Computed values

formula  space group  theory  remark  result
Pt3RbB  P6/mmm, no. 191  DFT (r2SCAN)  -  density 13.77 g cm⁻³; decomposition energy (negative if stable) 96 meV per atom; cohesive energy (E_coh) 5.02 eV per atom; D(E_F) 0.25 per eV per atom
Sn2GaBr5  P2_1/c, no. 14  r2SCAN+rVV10 with independent particles and HSE06's gap, where absorption reaches 1 per μm  0.45 eV above the gap  threshold energy hν for an absorption coefficient of 1 per micron 3.00 eV
PbAuCaLi  F-43m, no. 216  phonons alone in PBEsol, at 300 K  -  electronic mean free path ℓ at T = 300 K 12.6 nm
AlCdCl4  R-3, no. 148  r2SCAN+D4  -  ΔE_f -1.57 eV per atom